{"formula": "Ru(0001), with a quarter layer of O in hcp hollows (2×2)", "case": "I atom (bonded to C, and to Ru of the surface) of intact adsorbed EtI, coverage 0.99 per nm²", "xc": "PBEsol ΔSCF on r2SCAN+rVV10 geometries", "remark": "not checked against measurements", "core-level I 3d5/2 binding-energy shift (relative to I bonded to C in gaseous EtI, after adding the adsorbate-free surface's work function) [eV]": -0.85}
{"formula": "pristine RuAl (110) facet", "case": "I atom (bonded to Si, and to 2 Ru and Al of the surface; one of 2 alike) of intact adsorbed SiI4, at a coverage of 1.00/nm²", "xc": "r2SCAN ΔSCF on r2SCAN+rVV10 geometries", "remark": "not checked against measurements; at best metastable, as a reacted form is lower", "I 3d5/2 core-level shift (CLS) from I bound to Si in gas-phase SiI4 after conversion to the vacuum scale by adding the adsorbate-free surface's work function [eV]": -1.92, "I 3d5/2 CLS in the initial-state approximation, relative to I bonded to Si in gas-phase SiI4, after addition of the adsorbate-free slab's work function [eV]": 0.79, "screening term in ΔEB(I 3d5/2) relative to Si-bound I in SiI4(g), with the adsorbate-free work function φ added to the Fermi-referenced EB [eV]": -2.71}
{"formula": "Ir(111) with a quarter monolayer of O adsorbed at fcc hollows in a (2×2) pattern", "case": "I atom (bonded to Hf, and to 2 Ir of the surface; one of 2 alike) of intact adsorbed HfI4, at a coverage of 0.98/nm²", "xc": "r2SCAN ΔSCF on r2SCAN+rVV10 geometries", "remark": "not checked against measurements; partly dissociated, with a bond stretched by over 18%; at best metastable, as a reacted form is lower; a bond of the surface opens", "I 3d5/2 core-level shift (CLS) from I bound to Hf in gas-phase HfI4 after conversion to the vacuum scale by adding the adsorbate-free surface's work function [eV]": -1.20, "I 3d5/2 CLS in the initial-state approximation, relative to I bonded to Hf in gas-phase HfI4, after addition of the adsorbate-free slab's work function [eV]": 1.59, "screening term in ΔEB(I 3d5/2) relative to Hf-bound I in HfI4(g), with the adsorbate-free work function φ added to the Fermi-referenced EB [eV]": -2.79}
{"formula": "bare (0001) surface of α-Al2O3", "case": "I atom (in I3Ti; bonded to Ti, and to Al of the surface; one of 3 alike) of reacted TiI4 (split into I3Ti (on Al and O) and I (on Al)), at a coverage of 0.73/nm²", "xc": "HSE06 ΔSCF on r2SCAN+rVV10 geometries", "remark": "not checked against measurements; other products may be lower; less sure, as electrons probably drifted into a level that the hole pulls down", "core-level I 3d5/2 binding-energy shift (relative to I bonded to Ti in gaseous titanium tetraiodide) [eV]": -0.77}
{"formula": "amorphous Si3N4 bearing 4.3 NH2 groups and 4.3 NH groups per square nanometer", "case": "I atom (in a molecule with no bond to the surface; accepting an H bond from N) of intact adsorbed SiH2I2, at a coverage of 0.86/nm²", "xc": "HSE06 ΔSCF on r2SCAN+rVV10 geometries", "remark": "not checked against measurements; one small patch, and a learned potential made the glass; the surface is metastable, as it has a lower form; partly dissociated, with a bond stretched by over 18%", "I 3d5/2 core-level shift (CLS) from the line of I bound to Si in gas-phase SiH2I2 [eV]": -4.52}
{"formula": "Si(100)-(2×1) with the dangling bond of every dimer atom saturated by one Cl", "case": "I atom (in H2ISi; bonded to Si) of reacted SiH2I2 (split into ClH2ISi (with Cl from the slab, with no bond to the surface) and I (on Si)), at a coverage of 0.85/nm²", "xc": "PBEsol ΔSCF on r2SCAN+rVV10 geometries", "remark": "not checked against measurements; other products may be lower", "I 3d5/2 core-level shift (CLS) from the line of I bound to Si in gas-phase SiH2I2 [eV]": -0.75}